[DFT (PBEsol)] α-cesium chloride, (110) face, film thickness 11.5 Å: ionization potential (IP) = 5.46 eV [experiment: CsCl (Pm-3m): ionisation energy 7.71 eV (photoelectric threshold)]
[PBE+D3] Al4BiAs2Sb in R3m, (11-20) surface, 8.5 Å film: ionization potential (IP) = 4.65 eV
[DFT (PBE)] Ga3Al2Sb5 in No. 160, (11-20) face, film thickness 4.4 Å: ionization potential (IP) = 4.94 eV
[DFT (PBE)] monoclinic HfO2 in P21/c, (001) surface, 10.3 Å film: ionization potential (IP) = 7.05 eV
[DFT (LDA)] romarchite (tin monoxide), sheet, thickness of 4 layers: ionization potential (IP) = 4.51 eV [experiment: SnO (P4/nmm): ionisation energy 4.65 eV (film, p-type, measured in air, photoelectron spectroscopy in air)]
[DFT (r2SCAN)] Sr2Ca2Bi2O in No. 44, (100) face, film thickness 9.6 Å: ionization potential (IP) = 2.98 eV
[PBE+D3(BJ)] 1T-tin diselenide in No. 164, sheet, thickness of 4 layers: ionization potential (IP) = 5.85 eV
[DFT (PBE)] Li2GaAlO4 in No. 12, (010) face, film thickness 7.1 Å: ionization potential (IP) = 5.78 eV
[DFT (LDA)] Li2SiO3 in Cmc21, (110) surface, 4.6 Å film: ionization potential (IP) = 6.77 eV
[DFT (LDA)] Ge in P43212, (001) surface, 5.3 Å film, hydrogen-capped: ionization potential (IP) = 4.90 eV
[DFT (LDA)] Bi3SbTe6 in No. 6, sheet, 1-layer slab: ionization potential (IP) = 5.43 eV
[PBE+D3] arsenic(III) sulfide in No. 14, sheet, 1-layer slab: ionization potential (IP) = 5.53 eV